Calculated properties

Compound & Space group & System & Method & Remark & Result & lab value \\
\hline
In7N3As3Sb & Imm2 & -1.6% uniaxial strain along [001] & DFT-r2SCAN & - & average volume per atom 22.8 Å3/atom & - \\
AlAuS2 & C2 & - & PET-OMAD-S (machine-learned potential) & - & average volume per atom 21.6 Å3/atom & - \\
GaPt4Si & P4/mmm & - & MACE-MPA-0 (machine-learned potential) & - & bulk modulus B0 174 GPa & - \\
In2CuAgTe4 & I-42m & - & N12 & - & frequency of the lowest Γ-point optical mode (negative values denote imaginary frequencies) 39.08 1/cm & - \\
BaCaSnSb2 & Cmc21 & - & DFT-HSE06 & - & calculated E_gap 0.78 eV & - \\
Ga5P2As2Sb & R3m & - & DFT-r2SCAN & - & a-axis length 4.011 Å; cell length c 49.23 Å; theoretical density 4.954 g/cc; mean nearest-neighbor separation 2.419 Å; shortest bond length from Ga to its first coordination sphere 2.349 Å; largest Ga–ligand distance in the first coordination shell 2.641 Å & - \\
AgTeF6 & Fm-3m & ε_biax = +1.6% in the (111) plane & DFT-HSE06 & - & DOS within ~0.2 eV of EF 0.212 states/eV per atom; strain-induced change in total energy 0.530 meV per atom; average in-plane stress (tensile positive) 0.239 GPa & - \\
trimanganese silicide (Mn3Si) & Pm-3n & - & PET-OMat-S (machine-learned potential) & - & ΔHf -0.33 eV/atom & Mn3Si (Fm-3m): formation enthalpy -114 kJ/mol (298 K) \\
BN & Fmm2 & +6.75% shear strain between [001] and [100] & r²SCAN+rVV10 & - & frequency of the lowest Γ-point optical mode (negative values denote imaginary frequencies) 765.9 1/cm & - \\
Sc2LaF3At6 & Cm & - & rVV10 & without LO-TO splitting & highest-frequency Γ mode without LO–TO splitting 272 1/cm & - \\
Au4PtBa & Cmmm & - & DFT-r2SCAN & - & largest Au–ligand distance in the first coordination shell 3.420 Å & - \\
Ge3SSe2 & C2/m & - & DFT-r2SCAN & - & average of the 6 shortest interatomic distances from the Ge site 2.774 Å & - \\
TlGeSbBr6 & P312 & - & vdW-DF2 & doubtful: it relaxed to a cell whose proportions differ from the given one's by over 8% & ΔHf -1.10 eV/atom & - \\
kesterite-type copper zinc tin sulfide & - & ε_biax = +3.6% in the (001) plane & HISS & - & calculated E_gap 1.98 eV & - \\
ordered BaSn0.5Ge0.5 & Amm2 & under biaxial strain of +2.25% in the (001) plane, other dimensions fixed & DFT-r2SCAN & without LO-TO splitting & highest-frequency Γ mode without LO–TO splitting 153 1/cm & - \\
IrCsS2 & R3m & - & r²SCAN+D3(BJ)-ATM & - & hole effective mass (harmonic mean over directions) 0.933 m_e & - \\
Hg3K6O & C2/m & - & DFT (LDA) & - & average volume per atom 33.2 Å3/atom & - \\
cadmium indate (CdIn2O4) & P-42m & - & DFT-PBEsol & without LO-TO splitting & highest-frequency Γ mode without LO–TO splitting 591 1/cm & - \\
ordered Hg0.5Zn0.5S0.5Se0.5 & R3m & - & DFT-PBEsol & - & average volume per atom 23.9 Å3/atom & - \\
LaAsO4 & I41/a & - & DD-r²SCANH & - & calculated Eg (direct) 7.656 eV & - \\
CaZn & Pm-3m & - & DFT-HSE06 & - & DOS within ~0.2 eV of EF 0.611 states/eV per atom; average band velocity magnitude at EF 7.434 10⁵ m/s & - \\
potassium telluride (K2Te) & P4/nmm & - & DFT-PBEsol & without LO-TO splitting & highest-frequency Γ mode without LO–TO splitting 149 1/cm & - \\
Ga2Se2Te & I41md & +1% uniaxial strain along [001] & WC & - & calculated E_gap 1.62 eV & - \\
BiCdBaK2Sb & I2_12_12_1 & - & DFT-PBEsol & without LO-TO splitting & highest-frequency Γ mode without LO–TO splitting 148 1/cm & - \\